At the HSE06 level, ScH2Cl3 (space group P63/mmc) shows a calculated band gap of 3.94 eV.

According to HSE06, NaCeSiS4 (space group P21/m) has a calculated band gap of 3.45 eV.

According to r²SCAN, RbH3 (space group R3m) has a calculated band gap of 3.71 eV.

According to HSE06, KDyMgBr6 (space group P-31c) (remark: 4f levels left out) has a calculated band gap of 5.58 eV.